With DFT-r2SCAN, we obtain for MnPdGe in #62 a bulk modulus K of 111 GPa.